Calculations on the band of the C-C stretch of CH3 bonded to C (mixed with the wag of CH2 bonded to C and Si; one mode per cell) at the reacting site after the step Si-H* + Si(nPr)Cl3 → Si-Si(nPr)Cl2* + HCl on H-terminated Si(100)-(2×1) (one H per dimer atom) (computational cell 1.2 nm² in area) with r²SCAN+rVV10 (remark: not checked against measurements; this method's intensities are noisy on Si and Ge, and weak ones by twofold or more; the product may have lower forms) yield an absolute IR intensity A per cell (E-field perpendicular to the surface) of 0.4 km/mol.
With DFT (PBEsol), we obtain for the band of the bend of OH bonded to Si (mixed with the Si-O stretch of OH bonded to Si; motion of the slab's own bonds; the higher in wavenumber of 2 such; one mode per cell) at the reacting site before the step O-H* + SiH2I2 → O-SiH2I* + HI on amorphous SiO2 with a surface OH density of 4.1 nm⁻² (computational cell 1.5 nm² in area) (remark: not checked against measurements; one small patch, and a learned potential made the glass; less sure, as it couples to atoms that were held; rough, from few k-points) an IR band intensity per simulation cell (sum over both field directions parallel to the surface) of 280 km/mol.
With rev-vdW-DF2, we obtain for the band of the twist of NH2 bonded to Hf and Si (mixed with the wag of NH2 bonded to Hf and Si; the higher in wavenumber of 2 such; one mode per cell) at the reacting site after the step N-HfCl3* + NH3 → N-HfCl2(NH2)* + HCl (earlier: HfCl4 binds at N-H and loses Cl as HCl) on β-Si3N4(0001) with 6.0 NH2 and 6.0 NH per nm² (1.5 nm² cell) (remark: not checked against measurements; the product may have lower forms) an absolute IR intensity A per cell (E-field perpendicular to the surface) of 18 km/mol.